Calculated properties

[rev-vdW-DF2] Al(CH3)3 on the CH3O-modified Al3Ta(110) slab (aluminum termination, initial CH3O surface density 8.6 per nm²), surface cell area 1.4 nm² (remark: an adsorbed state may be short-lived; the layer has a lower arrangement that the search missed): d(Al–C) in the adsorbate = 1.97 Å